Relaxed structures from a DFT study of these cases:
- an O vacancy with added 2 H near the interface of amorphous Al2O3 on ZnO(11-20)
- an O vacancy near the interface of amorphous Al2O3 on ZnO(11-20)

They can include metastable forms and reference structures, such as a clean host or a free molecule. Learned potentials proposed many of the starting structures, and made any amorphous part.

A periodic cell (Al50H2O138Zn64, charge +4), relaxed in r2SCAN:
254
Lattice="11.2082 0 0 0 10.4233 0 0 0 24.4161" pbc="T T T"
Zn 7.554 2.722 0.251
O 9.661 1.824 0.545
O 3.907 7.192 0.518
O 7.575 4.656 0.605
Zn 3.818 5.197 0.61
O 7.577 10.094 0.614
Zn 9.562 10.28 0.597
O 1.857 4.649 0.729
O 2 9.875 0.714
Zn 1.87 2.663 0.766
Zn 1.978 7.961 0.774
O 3.791 2.137 0.851
O 9.465 7.328 0.867
Zn 7.637 7.992 0.868
Zn 3.738 0.133 0.971
Zn 9.306 5.306 1.001
O 6.733 2.12 2.169
Zn 10.35 2.553 2.245
Zn 6.653 5.212 2.191
Zn 4.821 7.817 2.248
Zn 1.048 0.005 2.298
Zn 6.728 0.17 2.316
O 1.038 1.99 2.346
O 4.743 4.675 2.255
O 6.669 7.201 2.345
O 4.889 9.811 2.321
O 10.399 9.813 2.324
Zn 4.892 2.715 2.403
O 10.422 4.544 2.381
O 1.121 7.208 2.413
Zn 1.048 5.256 2.463
Zn 10.488 7.86 2.451
Zn 7.626 2.637 3.836
Zn 9.494 -0.001 3.945
O 3.908 1.971 3.935
O 9.481 1.974 3.917
Zn 2.028 2.576 3.945
O 7.594 4.603 3.874
Zn 3.886 5.231 3.933
O 3.9 7.205 3.888
Zn 7.629 7.805 3.925
O 2.032 9.814 3.935
O 7.636 9.789 3.865
Zn 3.904 10.413 3.929
O 2.036 4.553 3.985
Zn 9.465 5.177 3.999
O 9.491 7.157 4.001
Zn 2.047 7.844 4.003
O 6.715 1.959 5.499
Zn 4.843 2.581 5.546
Zn 10.436 2.566 5.521
O 4.822 4.556 5.546
Zn 6.691 5.165 5.502
O 6.688 7.14 5.528
Zn 4.836 7.783 5.51
O 4.855 9.758 5.52
Zn 1.088 10.393 5.543
Zn 6.71 10.407 5.465
O 1.094 1.943 5.573
O 10.439 4.542 5.593
Zn 1.101 5.162 5.597
O 1.1 7.142 5.599
Zn 10.447 7.773 5.585
O 10.441 9.748 5.557
Zn 7.673 2.555 7.094
O 7.65 4.525 7.13
Zn 7.646 7.756 7.065
O 7.684 9.725 7.068
Zn 3.872 10.374 7.083
O 3.91 1.923 7.172
O 9.53 1.911 7.181
Zn 2.04 2.546 7.168
O 2.046 4.517 7.216
Zn 3.909 5.149 7.17
Zn 9.52 5.139 7.206
O 3.935 7.124 7.155
O 9.507 7.129 7.243
Zn 2.082 7.753 7.165
O 2.02 9.728 7.17
Zn 9.545 10.363 7.177
Zn 6.675 10.403 8.555
Zn 6.694 5.076 8.725
O 6.711 7.07 8.748
Zn 10.573 7.755 8.734
O 4.857 9.729 8.662
O 1.139 1.907 8.845
O 6.754 1.917 8.775
Zn 4.869 2.513 8.756
Zn 10.471 2.517 8.768
O 4.834 4.481 8.816
O 10.466 4.491 8.836
Zn 1.137 5.091 8.836
O 1.165 7.077 8.816
Zn 4.857 7.762 8.754
O 10.466 9.719 8.847
Zn 1.142 10.356 8.788
Zn 8.008 7.649 9.94
O 7.742 9.59 10.137
O 3.916 7.008 10.348
Zn 4.017 10.335 10.327
O 9.541 1.877 10.448
Zn 2.142 2.521 10.393
Zn 7.665 2.492 10.388
O 7.644 4.508 10.361
Zn 3.951 5.046 10.448
Zn 2.089 7.719 10.364
O 2.133 9.684 10.387
O 4.012 1.892 10.451
O 2.055 4.503 10.504
Zn 9.552 5.021 10.468
O 9.702 7.045 10.463
Zn 9.595 10.345 10.484
H 6.941 9.56 10.717
O 5.354 9.342 11.422
Zn 10.632 2.394 11.969
Zn 10.558 7.749 12.029
Zn 4.539 7.789 11.982
O 6.709 1.614 12.07
O 1.313 1.809 12.091
Zn 4.881 2.446 12.111
O 10.5 4.368 12.098
Zn 6.957 4.979 12.133
O 10.546 9.712 12.117
Zn 1.283 10.264 12.051
O 5.002 4.538 12.188
Zn 1.13 5.1 12.162
O 1.236 7.165 12.223
Zn 6.383 10.171 12.732
O 8.071 3.772 13.068
O 8.48 6.176 13.062
O 7.98 9.201 13.223
O 2.787 9.382 13.215
Al 7.739 2.165 13.407
O 2.455 4.227 13.402
O 3.759 6.783 13.431
O 9.335 1.376 13.457
O 3.683 1.617 13.494
Al 2.131 2.476 13.62
Al 9.531 4.699 13.642
Al 2.261 7.746 13.57
Al 4.034 5.01 13.678
Al 9.644 9.948 13.792
Al 8.261 7.628 13.966
O 9.99 8.086 14.207
Al 3.737 0.041 14.256
O 0.546 2.85 14.323
O 0.077 5.526 14.348
O 5.421 9.925 14.54
O 11.169 0.173 14.64
O 6.76 1.837 14.832
Al 10.409 1.883 14.865
O 4.916 4.232 14.983
O 9.516 3.634 15.133
Al 11.084 7.057 15.14
O 1.351 8.077 15.107
H 5.032 7.979 15.157
Al 1.249 4.32 15.275
Al 6.841 0.154 15.479
O 7.579 7.255 15.535
O 8.602 10.239 15.544
O 2.667 0.162 15.73
O 2.708 5.469 15.716
O 2.461 2.889 15.799
Al 1.039 9.792 15.766
Al 6.125 3.134 15.92
O 4.904 7.399 15.922
Al 3.679 4.061 16.446
O 6.965 4.712 16.421
O 10.198 1.746 16.634
Al 6.233 6.303 16.564
O 10.299 6.71 16.663
Al 10.059 3.514 16.811
O 4.683 2.571 16.876
O 0.392 4.392 16.899
Al 3.389 6.698 16.865
Al 8.691 7.364 16.928
Al 3.155 1.528 16.953
Al 9.5 0.094 17.128
O 6.349 10.336 17.143
O 11.175 9.669 17.21
O 7.267 2.483 17.309
O 4.69 5.501 17.457
O 1.802 6.834 17.749
O 8.833 8.83 17.867
Al 5.044 9.354 17.931
Al 7.522 4.091 17.97
Al 0.261 5.939 18.024
O 7.245 6.888 17.978
O 3.953 0.236 18.063
O 9.253 4.399 18.149
O 3.968 7.964 18.154
Al 7.033 1.136 18.375
O 1.995 1.537 18.383
O 2.969 3.976 18.359
O 8.71 0.715 18.66
Al 11.146 8.995 18.894
Al 1.394 3.09 19.022
Al 4.556 4.501 18.991
O 10.694 7.262 19.148
Al 2.51 7.713 19.124
Al 7.591 8.311 19.053
O 6.287 4.092 19.226
O 1.698 9.243 19.289
Al 2.754 0.245 19.359
O 10.918 2.468 19.407
O 0.586 4.792 19.439
O 6.127 9.259 19.354
Al 10.023 3.99 19.803
O 6.309 1.51 20.031
Al 9.731 1.293 20.096
O 8.64 2.831 20.212
O 10.454 9.979 20.171
O 2.254 6.746 20.489
Al 7.002 3.157 20.648
O 8.166 7.794 20.582
O 4.109 4.832 20.657
Al 2.231 4.926 20.726
Al 9.796 7 20.72
Al 5.693 10.386 20.692
O 1.963 3.097 20.756
O 3.894 10.365 20.757
O 9.533 5.26 20.944
O 6.831 4.492 21.79
O 11.055 7.737 21.759
O 10.113 1.197 21.933
O 6.702 9.706 21.942
O 1.384 0.26 21.951
Al 5.215 5.163 22.049
Al 10.889 9.96 21.958
O 5.422 6.922 22.124
Al 1.682 2.069 22.15
Al 1.585 7.186 22.174
Al 7.097 7.827 22.208
O 1.745 5.351 22.352
Al 3.092 10.176 22.453
Al 8.653 4.99 22.59
O 2.9 8.342 22.58
O 3.283 1.636 22.757
O 8.515 6.847 22.798
O 8.724 3.283 22.973
Al 10.1 2.32 23.318
O 0.654 2.86 23.393
O 4.553 4.23 23.423
Al 4.562 7.972 23.443
O 10.184 9.285 23.458
O 6.121 1.625 23.61
O 10.26 5.313 23.63
Al 10.218 7.437 23.607
O 4.524 9.857 23.598
Al 4.556 2.459 23.682
Al 6.363 10.208 23.681
Al 0.798 5.108 23.788
O 0.834 7.023 23.925
O 6.368 8.255 23.866

A periodic cell (Al50H2O138Zn64, charge +3, net moment 1 μB), relaxed in r2SCAN:
254
Lattice="11.2082 0 0 0 10.4233 0 0 0 24.4161" pbc="T T T"
Zn 7.566 2.737 0.259
O 9.665 1.828 0.545
O 3.923 7.205 0.515
O 7.58 4.665 0.625
Zn 3.828 5.211 0.618
O 7.583 10.105 0.619
Zn 9.569 10.284 0.598
O 1.866 4.665 0.72
O 2.01 9.882 0.725
Zn 1.877 2.678 0.768
Zn 1.99 7.97 0.777
O 3.798 2.147 0.854
O 9.472 7.341 0.855
Zn 7.642 7.998 0.866
Zn 3.746 0.144 0.981
Zn 9.315 5.318 0.987
O 6.735 2.119 2.17
Zn 10.351 2.553 2.247
Zn 6.656 5.215 2.208
Zn 1.051 0.006 2.307
Zn 6.733 0.169 2.325
O 1.042 1.992 2.34
O 4.745 4.677 2.262
O 6.676 7.206 2.344
Zn 4.828 7.821 2.257
O 4.891 9.814 2.33
O 10.402 9.814 2.327
Zn 4.897 2.716 2.413
O 10.424 4.545 2.368
O 1.128 7.209 2.409
Zn 10.492 7.86 2.447
Zn 1.049 5.257 2.459
Zn 7.623 2.625 3.846
O 3.905 1.96 3.932
O 9.478 1.962 3.908
Zn 2.027 2.566 3.948
O 7.594 4.593 3.879
Zn 3.883 5.223 3.942
O 3.904 7.197 3.887
Zn 7.628 7.793 3.943
O 2.031 9.805 3.94
O 7.633 9.777 3.871
Zn 3.904 10.401 3.947
O 2.034 4.544 3.979
Zn 9.466 5.165 3.996
O 9.491 7.145 3.983
Zn 2.05 7.834 4.012
Zn 9.491 10.411 3.953
O 6.707 1.927 5.49
Zn 10.429 2.539 5.526
O 4.819 4.53 5.543
Zn 6.688 5.148 5.511
O 6.689 7.123 5.541
Zn 4.834 7.759 5.526
O 4.844 9.735 5.534
Zn 6.705 10.373 5.485
O 1.089 1.921 5.562
Zn 4.838 2.554 5.556
O 10.435 4.514 5.582
Zn 1.092 5.143 5.597
O 1.099 7.121 5.592
Zn 10.443 7.75 5.578
O 10.433 9.728 5.559
Zn 1.082 10.369 5.556
Zn 7.658 2.502 7.101
O 7.645 4.473 7.116
O 3.907 7.083 7.144
Zn 7.65 7.709 7.114
O 7.673 9.682 7.077
Zn 3.86 10.332 7.114
O 3.896 1.885 7.163
O 9.518 1.869 7.165
Zn 2.027 2.514 7.168
O 2.028 4.487 7.212
Zn 3.894 5.107 7.172
Zn 9.512 5.098 7.207
O 9.511 7.082 7.202
Zn 2.051 7.717 7.19
O 2.004 9.694 7.175
Zn 9.534 10.317 7.198
Zn 6.663 10.31 8.591
Zn 6.678 5.023 8.708
O 6.688 7.011 8.736
Zn 4.834 7.702 8.748
Zn 10.513 7.707 8.746
O 4.83 9.671 8.688
O 6.734 1.839 8.759
O 1.123 1.858 8.822
Zn 4.853 2.443 8.767
Zn 10.451 2.452 8.771
O 4.818 4.418 8.803
O 10.451 4.427 8.826
Zn 1.108 5.067 8.834
O 1.141 7.053 8.84
Zn 1.117 10.303 8.805
O 10.442 9.678 8.863
Zn 7.799 7.499 10.186
O 7.693 9.498 10.18
O 7.641 4.418 10.326
O 3.993 1.813 10.445
O 9.518 1.776 10.423
Zn 7.647 2.416 10.37
Zn 2.131 2.463 10.367
Zn 3.911 5.006 10.419
O 3.919 6.971 10.361
O 9.623 6.988 10.38
Zn 2.1 7.691 10.395
O 2.094 9.656 10.404
Zn 3.996 10.233 10.398
O 2.026 4.449 10.486
Zn 9.537 4.979 10.46
Zn 9.554 10.225 10.533
H 6.877 9.521 10.755
O 5.358 9.327 11.487
Zn 10.581 2.353 11.935
Zn 4.981 7.508 11.9
Zn 6.814 5.088 11.976
Zn 10.457 7.587 12.037
O 6.748 1.721 12.1
O 1.258 1.778 12.053
Zn 4.862 2.413 12.094
O 10.518 4.318 12.088
Zn 1.135 5.103 12.146
Zn 1.222 10.208 12.078
O 4.902 4.45 12.152
O 1.228 7.153 12.222
O 10.507 9.592 12.189
Zn 6.409 10.237 12.74
O 7.986 4.083 13.136
O 9.068 6.433 13.058
O 8.004 9.252 13.245
O 2.746 9.433 13.231
O 9.322 1.501 13.434
Al 7.754 2.404 13.417
O 2.435 4.244 13.408
O 3.816 6.794 13.433
O 3.632 1.659 13.477
Al 2.077 2.492 13.521
Al 2.305 7.766 13.528
Al 9.634 4.794 13.642
Al 4.026 4.998 13.657
Al 9.621 10.002 13.861
Al 8.324 7.693 13.986
Al 3.726 0.083 14.245
O 0.574 2.881 14.344
O 0.128 5.563 14.388
O 5.435 10.111 14.516
O 11.171 0.256 14.625
O 9.902 8.284 14.641
O 6.774 1.995 14.82
Al 10.407 1.946 14.864
H 4.749 7.427 14.889
O 4.904 4.292 15.004
O 9.533 3.684 15.113
O 1.37 8.105 15.084
Al 11.091 7.101 15.188
Al 1.279 4.335 15.299
O 8.582 0.002 15.54
Al 6.828 0.311 15.464
O 7.541 7.189 15.461
O 2.67 0.204 15.736
O 2.7 5.494 15.743
Al 1.042 9.827 15.726
O 2.459 2.938 15.892
Al 6.112 3.21 15.941
O 4.839 7.388 15.86
Al 3.678 4.111 16.477
O 6.961 4.748 16.451
Al 6.213 6.335 16.535
O 10.217 1.811 16.642
O 10.297 6.672 16.706
Al 10.065 3.572 16.803
Al 8.701 7.425 16.819
O 4.69 2.638 16.925
O 0.41 4.408 16.929
Al 3.388 6.726 16.864
Al 3.151 1.571 16.955
Al 9.513 0.157 17.113
O 6.354 10.402 17.123
O 11.199 9.728 17.201
O 7.272 2.516 17.326
O 4.686 5.526 17.49
O 1.808 6.876 17.758
O 8.842 8.88 17.789
O 7.235 6.974 17.912
Al 5.063 9.407 17.897
Al 7.529 4.121 17.982
Al 0.264 5.97 18.034
O 3.97 0.283 18.067
O 3.996 8.008 18.124
O 9.255 4.415 18.163
Al 7.044 1.163 18.378
O 2.011 1.575 18.405
O 2.955 4.045 18.441
O 8.721 0.739 18.67
Al 11.181 9.041 18.876
Al 1.392 3.123 19.027
Al 4.573 4.526 19.013
Al 7.62 8.358 18.999
Al 2.542 7.75 19.116
O 6.308 4.133 19.249
O 10.72 7.319 19.152
O 1.729 9.277 19.295
O 6.155 9.314 19.326
Al 2.777 0.283 19.36
O 10.928 2.493 19.429
O 0.577 4.827 19.458
Al 10.033 4.016 19.806
O 6.321 1.544 20.04
Al 9.743 1.317 20.102
O 8.656 2.854 20.239
O 10.479 10.008 20.167
O 2.296 6.773 20.48
O 8.175 7.833 20.545
Al 7.016 3.183 20.654
O 4.139 4.841 20.688
Al 2.259 4.944 20.702
Al 9.807 7.042 20.7
Al 5.71 10.412 20.679
O 1.963 3.12 20.768
O 3.913 10.391 20.761
O 9.533 5.3 20.931
O 6.854 4.513 21.809
O 11.07 7.76 21.757
O 10.117 1.207 21.943
O 6.708 9.728 21.937
O 1.397 0.28 21.964
Al 10.904 9.975 21.956
Al 5.237 5.181 22.067
O 5.437 6.942 22.121
Al 1.693 2.091 22.154
Al 1.606 7.206 22.16
Al 7.108 7.855 22.186
O 1.759 5.374 22.334
Al 3.108 10.198 22.452
Al 8.669 5.019 22.569
O 2.918 8.364 22.577
O 3.296 1.658 22.761
O 8.524 6.877 22.777
O 8.753 3.32 22.991
Al 10.111 2.332 23.323
O 0.662 2.88 23.398
O 4.577 4.247 23.442
Al 4.576 7.991 23.442
O 10.197 9.299 23.458
O 6.135 1.642 23.613
O 10.276 5.355 23.616
Al 10.234 7.45 23.596
O 4.536 9.877 23.606
Al 4.569 2.474 23.69
Al 6.375 10.224 23.681
Al 0.815 5.13 23.772
O 0.857 7.043 23.917
O 6.382 8.275 23.857

A periodic cell (Al50H2O138Zn64, charge +4), relaxed in r2SCAN:
254
Lattice="11.2082 0 0 0 10.4233 0 0 0 24.4161" pbc="T T T"
Zn 7.555 2.725 0.244
O 9.658 1.827 0.546
O 3.91 7.193 0.515
O 7.577 4.662 0.593
Zn 3.816 5.198 0.609
O 7.576 10.096 0.611
Zn 9.56 10.283 0.6
O 1.856 4.65 0.727
O 2.003 9.874 0.72
O 3.791 2.137 0.849
Zn 1.868 2.662 0.762
Zn 1.981 7.962 0.774
O 9.461 7.329 0.863
Zn 7.635 7.992 0.858
Zn 3.741 0.135 0.971
Zn 9.308 5.308 0.999
O 6.732 2.118 2.16
Zn 10.351 2.549 2.244
Zn 6.652 5.209 2.178
Zn 4.821 7.814 2.245
Zn 1.048 0.002 2.3
Zn 6.727 0.166 2.312
O 1.039 1.987 2.343
O 4.744 4.672 2.252
O 6.667 7.197 2.334
O 4.889 9.808 2.322
O 10.399 9.811 2.326
Zn 4.891 2.712 2.401
O 10.423 4.54 2.375
O 1.122 7.204 2.411
Zn 10.489 7.858 2.443
Zn 1.048 5.252 2.46
Zn 7.628 2.627 3.825
O 3.906 1.962 3.931
O 9.482 1.965 3.915
Zn 2.028 2.567 3.943
O 7.597 4.594 3.857
Zn 3.885 5.224 3.928
O 3.9 7.198 3.885
Zn 7.63 7.797 3.912
O 2.031 9.807 3.939
O 7.636 9.78 3.86
Zn 3.903 10.404 3.93
Zn 9.494 10.414 3.947
O 2.038 4.545 3.981
Zn 9.467 5.168 3.994
O 9.49 7.148 3.989
Zn 2.047 7.838 4.001
O 6.714 1.942 5.484
Zn 4.843 2.566 5.54
Zn 10.438 2.551 5.52
O 4.823 4.541 5.54
Zn 6.69 5.151 5.48
O 6.684 7.125 5.511
Zn 4.835 7.772 5.508
O 4.853 9.747 5.522
Zn 1.086 10.381 5.546
Zn 6.71 10.39 5.461
O 1.096 1.931 5.573
O 10.442 4.526 5.585
Zn 1.101 5.151 5.59
O 1.102 7.13 5.597
Zn 10.449 7.761 5.569
O 10.438 9.737 5.561
Zn 7.647 7.732 7.045
Zn 7.675 2.53 7.074
O 7.653 4.501 7.102
O 7.683 9.7 7.065
Zn 3.869 10.361 7.084
O 3.913 1.911 7.168
O 9.53 1.888 7.179
Zn 2.042 2.529 7.169
O 2.047 4.5 7.208
Zn 3.906 5.132 7.159
Zn 9.523 5.117 7.2
O 3.936 7.105 7.154
O 9.506 7.107 7.216
Zn 2.086 7.741 7.161
O 2.018 9.715 7.175
Zn 9.544 10.34 7.188
Zn 6.663 10.361 8.55
O 6.741 1.88 8.745
Zn 6.693 5.056 8.682
O 6.696 7.045 8.73
Zn 10.588 7.735 8.698
O 4.843 9.703 8.668
O 1.15 1.886 8.847
Zn 4.864 2.505 8.754
Zn 10.48 2.477 8.767
O 4.832 4.477 8.821
O 10.463 4.451 8.825
Zn 1.123 5.072 8.819
O 1.181 7.058 8.812
Zn 4.84 7.737 8.761
Zn 1.14 10.337 8.797
O 10.465 9.697 8.859
Zn 8.017 7.645 9.886
O 7.733 9.575 10.149
Zn 7.709 2.38 10.33
O 7.679 4.422 10.292
Zn 4.002 10.322 10.325
O 4.006 1.875 10.44
Zn 2.128 2.494 10.414
Zn 3.899 5.068 10.415
O 3.907 7.032 10.388
O 9.703 7.009 10.365
Zn 2.051 7.712 10.388
O 2.118 9.678 10.408
O 9.576 1.805 10.45
O 2.032 4.48 10.489
Zn 9.571 5.003 10.465
Zn 9.624 10.261 10.541
H 6.922 9.525 10.724
O 5.38 9.416 11.451
Zn 6.78 4.691 11.935
Zn 10.643 2.373 11.978
Zn 4.514 7.88 12.002
O 1.313 1.784 12.12
O 6.768 1.755 12.097
Zn 4.847 2.385 12.114
O 10.517 4.338 12.102
Zn 10.438 7.593 12.072
Zn 1.252 10.23 12.082
O 4.899 4.498 12.159
Zn 1.143 5.093 12.152
O 1.213 7.154 12.235
O 10.537 9.602 12.195
Zn 6.457 10.259 12.734
O 9.012 6.423 13.051
O 8.01 4.039 13.183
O 8.02 9.234 13.237
O 2.817 9.361 13.211
O 9.344 1.476 13.448
O 2.448 4.241 13.406
O 3.668 1.625 13.497
Al 7.784 2.358 13.452
O 3.781 6.806 13.463
Al 2.239 7.739 13.583
Al 2.123 2.488 13.656
Al 9.636 4.802 13.661
Al 4.017 5.012 13.686
Al 9.645 9.999 13.863
Al 8.347 7.696 14.022
Al 3.755 0.045 14.251
O 0.544 2.912 14.331
O 0.123 5.586 14.399
O 5.461 10.051 14.5
O 11.194 0.259 14.639
O 9.939 8.278 14.607
O 6.775 1.952 14.827
Al 10.416 1.943 14.881
H 4.797 7.507 14.94
O 4.92 4.282 14.998
O 9.53 3.685 15.133
O 1.364 8.109 15.125
Al 11.085 7.106 15.23
Al 1.255 4.351 15.3
Al 6.833 0.268 15.477
O 7.553 7.178 15.486
O 8.588 10.388 15.543
O 2.678 0.178 15.72
O 2.706 5.479 15.733
O 2.47 2.899 15.787
Al 1.036 9.829 15.763
Al 6.121 3.182 15.946
O 4.853 7.389 15.901
Al 3.674 4.076 16.465
O 6.965 4.723 16.467
Al 6.212 6.305 16.563
O 10.209 1.794 16.651
O 10.286 6.656 16.725
Al 10.062 3.556 16.821
Al 3.159 1.537 16.948
O 4.681 2.592 16.88
O 0.414 4.39 16.934
Al 3.388 6.7 16.887
Al 8.684 7.38 16.875
Al 9.501 0.135 17.127
O 6.343 10.371 17.128
O 11.182 9.707 17.215
O 7.26 2.487 17.332
O 4.684 5.5 17.486
O 1.803 6.846 17.766
O 8.831 8.854 17.808
O 7.222 6.946 17.943
Al 5.052 9.375 17.91
Al 7.526 4.086 18.004
O 3.955 0.252 18.06
Al 0.259 5.951 18.058
O 3.986 7.977 18.15
O 9.253 4.405 18.174
Al 7.029 1.135 18.391
O 1.992 1.547 18.374
O 2.965 3.98 18.367
O 8.708 0.717 18.674
Al 11.161 9.016 18.893
Al 1.389 3.097 19.019
Al 4.556 4.496 19.007
Al 7.606 8.345 19.022
Al 2.527 7.729 19.132
O 10.706 7.291 19.167
O 6.287 4.099 19.252
O 1.711 9.257 19.29
O 6.143 9.301 19.334
Al 2.759 0.262 19.356
O 10.92 2.475 19.428
O 0.589 4.803 19.465
Al 10.023 3.995 19.821
O 6.307 1.523 20.047
Al 9.731 1.299 20.106
O 8.639 2.837 20.224
O 10.46 9.989 20.173
O 2.265 6.756 20.493
O 8.162 7.813 20.558
Al 7.003 3.16 20.67
O 4.105 4.832 20.669
Al 2.226 4.931 20.725
Al 9.789 7.019 20.724
Al 5.692 10.396 20.691
O 1.968 3.097 20.754
O 3.894 10.372 20.756
O 9.529 5.275 20.947
O 6.833 4.502 21.807
O 11.055 7.749 21.767
O 10.108 1.195 21.942
O 6.7 9.711 21.938
O 1.384 0.265 21.956
Al 10.891 9.961 21.962
Al 1.683 2.074 22.149
Al 5.214 5.17 22.053
O 5.42 6.93 22.116
Al 1.586 7.192 22.174
Al 7.095 7.837 22.192
O 1.74 5.357 22.351
Al 3.092 10.182 22.452
Al 8.65 5.001 22.591
O 2.9 8.349 22.583
O 3.283 1.64 22.758
O 8.52 6.864 22.781
O 8.73 3.291 22.972
Al 10.101 2.322 23.32
O 0.654 2.863 23.393
O 4.554 4.234 23.427
Al 4.562 7.977 23.44
O 10.188 9.291 23.465
O 6.123 1.63 23.604
O 10.258 5.325 23.629
Al 10.22 7.444 23.605
O 4.526 9.862 23.599
Al 4.556 2.463 23.681
Al 6.364 10.212 23.677
Al 0.796 5.115 23.787
O 0.837 7.027 23.928
O 6.369 8.259 23.858
